DFT results

When the dissociation of adsorbed N2O into NO* and N* on Ru(0001) carrying 0.6 p-cymene per nm² (1.59 nm² cell, cymene: p-cymene) is calculated with RPBE//rev-vdW-DF2 (remark: not checked against measurements), the surface reaction energy ΔE, each adsorbate in its own cell is -2.29 eV.
We ran PBEsol ΔSCF on HSE06 geometries on a Si atom (bonded to 3 O at 1.66 to 1.67 Å and 1 Hf at 3.08 Å; 1.4 Å from the defect's centre; 2.6 Å into the amorphous SiO2 from the Si/SiO2 interface at the channel's lower face) at an O vacancy (charge 0; 2.6 Å into the amorphous SiO2 from the SiO2/HfO2 interface nearest the channel's lower face) in a stack of HfO2/SiO2 on Si(001) (remark: atoms' shifts narrowly missed their lab check; one small model of the interface; the frozen core made Si's shifts 12% too large in test molecules; includes this model's interface dipole) and found that its Si 2p core-level shift relative to the mean binding energy inside defect-free Si is 1.27 eV, its Si 2p core-level shift in the initial-state approximation, relative to the average for atoms inside the silicon in the absence of the defect is 0.10 eV and its final-state contribution to the Si 2p core-level shift relative to the mean line inside defect-free Si is 1.17 eV.
When the Ga_Al-H_i associate in alpha-Al2O3 (net spin 0 μB at charge +1 and 1 μB at charge 0, in a metastable form at charge 0) is calculated with r2SCAN (remark: one charge is never the lowest (negative U)), the ΔQ (+1/0) is 2.35 amu^½ Å and the maximum atomic displacement between charge states +1 and 0 is 0.52 Å.
When the ligand-exchange pathway from Al(CH3)2Cl + SiF4 to Al(CH3)ClF + SiF3CH3 in the gas phase is calculated with ωB97M-V//ωB97X-D3(BJ), the κ_Eckart (highest TS, 100 °C) is 1, the κ_Eckart (highest TS, 200 °C) is 1, the κ_Eckart (highest TS, 300 °C) is 1 and the κ_Eckart (highest TS, 400 °C) is 1.
When the reaction Mo(CH2CHCH2)Cp(CO)2* → Mo(CH2CHCH2)(CO)2* + (Cp)* on Mo(110) precovered with 9.1 NH per nm² (1.75 nm² cell) is calculated with RPBE//rev-vdW-DF2 (remark: the layer has a lower arrangement that the search missed; the layer rearranges into a higher form than its reference, and a lower one may exist; a lower path may have been missed; DFT didn't follow the whole path), the TS energy vs. gas-phase reactant is 3.13 eV.
When an ordered monolayer of the phosphonic acid C6H7O3P (R-PO(OH)2 → RPO3H* + ½ H2, R = phenyl) on clean rhodium (111) surface (4.6 molecules per nm², 2 per cell) is calculated with optB88-vdW on rev-vdW-DF2 geometries (remark: not checked against measurements), the average reaction energy per adsorbate (uncoated surface and gas as reference, negative = favourable) is -2.00 eV.
When Ta_i in β-Si3N4 (net spin 1 μB at charge 0 and 0 μB at charge -1, in a metastable form at charge -1) is calculated with HISS (remark: one charge is never the lowest (negative U)), the ΔQ (0/-1) is 0.72 amu^½ Å and the maximum atomic displacement between charge states 0 and -1 is 0.05 Å.
We ran HSE06 on the Zr_La-V_O associate in hexagonal La2O3 (P-3m1) (charge 0, spin 1/2, on the O site with 4 La at a mean 2.39 Å, about Cs symmetry, nucleus: La with 7 O at 2.37 to 2.77 Å, 5.04 Å from the atom with the most spin) (remark: this charge is never the stable one) and found that its net unpaired spin inside the atomic Voronoi polyhedron is 0.034 electrons, its p-projected spin magnetization within the atom's PAW sphere is 0.001 electrons, its d-orbital spin population in the atom's PAW sphere is 0.014 electrons and its f-orbital spin population in the atom's PAW sphere is 0.005 electrons.
We ran r2SCAN on r2SCAN+rVV10 geometries on a C atom (bonded to 2 H, O and C) of intact adsorbed EtOH on fluorinated (001)-oriented m-HfO2 slab with 7.6 bridge-bonded F atoms per nm² (coverage 0.95 per nm²) (remark: one of several forms of this termination; the surface is metastable, as it has a lower form) and found that its ground-state q_Bader(C) is 0.38 e, its QTAIM charge of C in the presence of the core hole, including the hole's charge is -0.61 e and its screening electrons gained by the adsorbate with the core hole (Bader count, which overstates charge transfer) is 0.12.
When a Zn atom (neighbours O at 2.06, 2.08, 2.10 and 2.12 Å; H at 1.72 Å; nearest metal Zn at 2.93 Å; 1.72 Å from the defect) at an O vacancy with one H 2.9 Å away (charge -1; as H on metal; the missing O was bonded to 4 Zn; the metals nearest to the vacant site are Zn at 1.5 Å, Zn at 1.6 Å, Zn at 1.8 Å, Zn at 2.3 Å and Zn at 3.2 Å) in amorphous In-Zn oxide (In:Zn = 1:2) is calculated with LAK on r2SCAN geometries (remark: such values missed their lab check; a learned potential made the glass; it may ionize in a larger cell; metals trap two of the electrons, and in HSE06 such forms are almost never as stable as charge +1), the ⁶⁷Zn C_Q is -12.9 MHz and the asymmetry parameter η of the electric field gradient tensor is 0.29.
When WCl(ad) → W(ad) + Cl(ad) on the Si-terminated tetragonal WSi2(112) slab pre-dosed with 12.1 Si per nm² (1.24 nm² cell) is calculated with harmonic transition-state theory on r2SCAN+rVV10//rev-vdW-DF2 (remark: the same calculation in rev-vdW-DF2 missed its lab check on clean surfaces' barriers; the surface itself rearranges), the log10 of the rate constant of the forward reaction in s⁻¹ at 200 °C is 8.2, the log10 of the rate constant of the forward reaction in s⁻¹ at 300 °C is 8.9 and the log10 of the rate constant of the forward reaction in s⁻¹ at 400 °C is 9.4.
When a Zn atom (bonded to 5 O at 1.99 to 2.20 Å) in amorphous In-Ga-Zn oxide (In:Ga:Zn = 5:1:3) (defect-free, quenched sample 5) is calculated with LAK on r2SCAN geometries (remark: such values missed their lab check; a learned potential made the glass; the sign means little, as η is near 1), the ⁶⁷Zn C_Q is -18.0 MHz.